| crystal | space group | system | theory | remark | result | observed |
|---|---|---|---|---|---|---|
| wurtzite AlN | P63mc | Hf on Al's site, charge +1, atom: N with 3 Al at 1.91 Å and 1 Hf at 2.05 Å, 2.0 Å from the defect | HSE06 ΔSCF on r2SCAN geometries | such values missed their lab check | N 1s core-level shift relative to the perfect crystal 0.78 eV | - |
| amorphous InGaZnO4 | - | In atom (bonded to 5 O at 2.05 to 2.20 Å), defect-free, quenched sample 3 | HSE06 on r2SCAN geometries | such values missed their lab check, which had only other elements; a learned potential made the glass | C_Q (e²qQ/h) of ¹¹⁵In 174 MHz | - |
| Mo | Im-3m | (411) surface, unreconstructed, vicinal to (211) | RPBE on rescaled PBEsol geometries | not checked against measurements | workfunction 3.6 eV | Mo (Im-3m): work function 4.36 eV |
| one H2 molecule on free-standing monolayer 1H-WS2 with two S vacancies, one in each face and as close as they can be | - | in its physisorption well | r2SCAN+rVV10 | the molecule can also react with the sheet | calculated Γ-point band gap (79-atom sheet supercell) 1.37 eV | - |
| Al(Me-amd)(CH3)2 adsorbed on Ru(10-15) | - | Me-amd: N,N'-dimethylacetamidinate | optB88-vdW//rev-vdW-DF2 | the same calculation in rev-vdW-DF2 missed its lab check; some starts fell apart, so it may be short-lived | adsorbate binding energy (negative = attractive) -2.96 eV; reaction energy to form it from solid aluminum and gaseous CH4, NH3 and H2 1.33 eV | - |
| wurtzite-type Al0.75Sc0.25N with magnesium substituted on 2.08% and hafnium on 2.08% of the cation sites | - | stress-free, one quasi-random Al34Sc12HfMgN48 cell, single domain | r2SCAN meta-GGA | not checked against measurements | piezoelectric constant e33 2.19 C/m²; piezoelectric constant e31 -0.68 C/m²; piezoelectric constant e15 -0.26 C/m²; e31,f piezoelectric coefficient of a substrate-clamped film -1.82 C/m² | - |
| gas-phase reaction GeMe3Cl → GeMe3 + Cl | - | - | a collision-limit estimate on r2SCAN-D4//PBE0-D3(BJ) | not checked against measurements | log10 of the upper limit to the high-pressure-limit rate constant (s⁻¹) at 200 °C -30.6; log10 of the upper limit to the high-pressure-limit rate constant (s⁻¹) at 300 °C -22.3; log10 of the upper limit to the high-pressure-limit rate constant (s⁻¹) at 400 °C -16.5 | - |
| the gas-phase reaction MoCpEt(CO)3 + NH3 → MoEt(NH2)(CO)3 + CpH | - | - | transition-state theory on ωB97M-V//PBE0-D3(BJ) | not checked against measurements; the saddle lies below the separated products; the barrier from the reactants' complex may be much higher | log10(k_obs/s⁻¹) under pseudo-first-order conditions, 100 Pa co-reactant, 200 °C -19.2; log10(k_obs/s⁻¹) under pseudo-first-order conditions, 100 Pa co-reactant, 300 °C -15.4; log10(k_obs/s⁻¹) under pseudo-first-order conditions, 100 Pa co-reactant, 400 °C -12.8 | - |
| solid Ni(S2CNEt2)2 | - | molecular crystal, space group P21/c, 2 formula units per primitive cell | rev-vdW-DF2 | - | ρ_calc 1.517 g/cm^3; cell edge length parallel to the unique axis 11.352 Å; lowest non-acoustic phonon frequency at the Gamma point 36 1/cm | - |
| nitrogen incorporated in place of oxygen in an amorphous oxide of In, Ga and Zn in the atomic ratio 1:4:1 | - | mean over 3 sites with 1 In + 2 Ga around the replaced O | HSE06 hybrid DFT | a learned potential made the glass; not checked against measurements, and a related check on crystals missed; the RPA puts such levels lower in energy | (+/−) charge transition level below the CBM 1.08 eV | - |
| the product complex of the gas-phase ligand exchange NbF5 + SiH2Cl2 → NbClF4 + SiH2ClF | - | singlet | ωB97X-D3(BJ) | - | ΔS with respect to the free reactants at 298 K and 1 bar -150.2 J/(mol K); Hirshfeld group charge Q of the atoms originating from the first reactant -0.04 e | - |
| bare Rh(111) | - | C atom (in CO; bonded to O, and to 3 Rh of the surface) of the adsorbed product of the step W(CO)5* → W(CO)4* + CO* (earlier: W(CO)6 dissociates at its bond to CO), coverage 1.01 per nm² | r2SCAN on r2SCAN+rVV10 geometries | the product may have lower forms | net Bader charge of the carbon atom in the ground state 0.77 e; Bader charge of C with the core hole (hole charge included) 0.07 e; Bader electrons gained by the adsorbate upon core-hole creation (overestimates the charge transfer) 1.16 | - |